Formula  Symmetry  Theory  Energy of formation [eV per atom]
orthorhombic Al3In5  Amm2  vdW-DF-C09  0.15